Computed values

formula	symmetry	case	method	remark	result
MgO	Fm-3m	Zn on Mg's site, net spin 1 μB at charge +1 and 0 μB at charge 0	r2SCAN meta-GGA	one charge would lose its carrier to a band; from an extrapolated curve; such values missed their lab check	structural relaxation energy of the q = +1 state from the atomic positions of the q = 0 state 0.52 eV; Huang–Rhys factor in charge state +1, starting from the geometry of charge state 0 7.2
monoclinic HfO₂	-	Ti_Hf-Hᵢ pair, net spin 0 μB at charge -1 and 1 μB at charge -2, in a metastable form at charge -1	HISS	one charge is never the lowest (negative U); the pair isn't bound at some charges; such values missed their lab check	structural relaxation energy of the q = -1 state from the atomic positions of the q = -2 state 1.14 eV; Huang–Rhys factor in charge state -1, starting from the geometry of charge state -2 20; effective mode energy in charge state -1, one-dimensional -1/-2 configuration coordinate 51 meV; structural relaxation energy of the q = -2 state from the atomic positions of the q = -1 state 1.20 eV; Huang–Rhys factor in charge state -2, starting from the geometry of charge state -1 22; effective mode energy in charge state -2, one-dimensional -1/-2 configuration coordinate 48 meV
wurtzite ZnO	-	Te_O center, net spin 0 μB at charge +6 and 1 μB at charge +5	HSE06 hybrid DFT	the same atoms are lower as another defect; it has rearranged away from the named sites; one charge is never the lowest (negative U); an unsure charge correction; from an extrapolated curve; such values missed their lab check	structural relaxation energy of the q = +5 state from the atomic positions of the q = +6 state 2.31 eV
alpha-Al₂O₃	R3̄c	Zn_Al center, net spin 2 μB at charge +1 and 1 μB at charge 0	r2SCAN meta-GGA	such values missed their lab check	structural relaxation energy of the q = +1 state from the atomic positions of the q = 0 state 0.57 eV; Huang–Rhys factor in charge state +1, starting from the geometry of charge state 0 7.2; effective mode energy in charge state +1, one-dimensional +1/0 configuration coordinate 51 meV; structural relaxation energy of the q = 0 state from the atomic positions of the q = +1 state 0.61 eV; Huang–Rhys factor in charge state 0, starting from the geometry of charge state +1 7.4; effective mode energy in charge state 0, one-dimensional +1/0 configuration coordinate 57 meV
bixbyite In₂O₃	Ia3̄	Mg_In center, on the In site with 6 O neighbours at a mean 2.19 Å, net spin 1 μB at charge 0 and 0 μB at charge -1, in a metastable form at charge -1	r2SCAN meta-GGA	the same atoms are lower as another defect; from an extrapolated curve; such values missed their lab check	structural relaxation energy of the q = 0 state from the atomic positions of the q = -1 state 0.47 eV; Huang–Rhys factor in charge state 0, starting from the geometry of charge state -1 14
α-quartz SiO₂	-	C_Si-F_O pair, net spin 1 μB at charge 0 and 0 μB at charge -1, in a metastable form at charge -1	DD-r2SCAN	it has rearranged away from the named sites; such values missed their lab check	structural relaxation energy of the q = 0 state from the atomic positions of the q = -1 state 2.07 eV; Huang–Rhys factor in charge state 0, starting from the geometry of charge state -1 39; effective mode energy in charge state 0, one-dimensional 0/-1 configuration coordinate 49 meV; structural relaxation energy of the q = -1 state from the atomic positions of the q = 0 state 2.04 eV; Huang–Rhys factor in charge state -1, starting from the geometry of charge state 0 34; effective mode energy in charge state -1, one-dimensional 0/-1 configuration coordinate 54 meV
tetragonal SrTiO3	I4/mcm	vanadium (V, which isn't a vacancy) on Ti's site, net spin 0 μB at charge +1 and 1 μB at charge 0	DD-r2SCAN	depends on the cell's size; may include a distortion of the host itself; such values missed their lab check	structural relaxation energy of the q = +1 state from the atomic positions of the q = 0 state 1.13 eV; Huang–Rhys factor in charge state +1, starting from the geometry of charge state 0 24; effective mode energy in charge state +1, one-dimensional +1/0 configuration coordinate 40 meV; structural relaxation energy of the q = 0 state from the atomic positions of the q = +1 state 1.18 eV; Huang–Rhys factor in charge state 0, starting from the geometry of charge state +1 28; effective mode energy in charge state 0, one-dimensional +1/0 configuration coordinate 35 meV
hexagonal GaN	-	P_N-Fᵢ pair, net spin 1 μB at charge +2 and 0 μB at charge +1, in a metastable form at charge +1	HISS	it has rearranged away from the named sites; one charge is never the lowest (negative U); such values missed their lab check	structural relaxation energy of the q = +2 state from the atomic positions of the q = +1 state 0.83 eV; Huang–Rhys factor in charge state +2, starting from the geometry of charge state +1 26; effective mode energy in charge state +2, one-dimensional +2/+1 configuration coordinate 28 meV; structural relaxation energy of the q = +1 state from the atomic positions of the q = +2 state 0.68 eV; Huang–Rhys factor in charge state +1, starting from the geometry of charge state +2 21; effective mode energy in charge state +1, one-dimensional +2/+1 configuration coordinate 27 meV
wurtzite AlN	P6₃mc	Ir_Al center, net spin 1 μB at charge +1 and 2 μB at charge 0	HSE06 hybrid DFT	such values missed their lab check	structural relaxation energy of the q = +1 state from the atomic positions of the q = 0 state 0.70 eV; Huang–Rhys factor in charge state +1, starting from the geometry of charge state 0 13; effective mode energy in charge state +1, one-dimensional +1/0 configuration coordinate 47 meV; structural relaxation energy of the q = 0 state from the atomic positions of the q = +1 state 0.73 eV; Huang–Rhys factor in charge state 0, starting from the geometry of charge state +1 13; effective mode energy in charge state 0, one-dimensional +1/0 configuration coordinate 47 meV
cubic C	Fd3̄m	Cd_C center, net spin 3 μB at charge +1 and 2 μB at charge 0	HISS	such values missed their lab check	structural relaxation energy of the q = +1 state from the atomic positions of the q = 0 state 0.14 eV; Huang–Rhys factor in charge state +1, starting from the geometry of charge state 0 2.5; effective mode energy in charge state +1, one-dimensional +1/0 configuration coordinate 57 meV; structural relaxation energy of the q = 0 state from the atomic positions of the q = +1 state 0.14 eV; Huang–Rhys factor in charge state 0, starting from the geometry of charge state +1 2.4; effective mode energy in charge state 0, one-dimensional +1/0 configuration coordinate 58 meV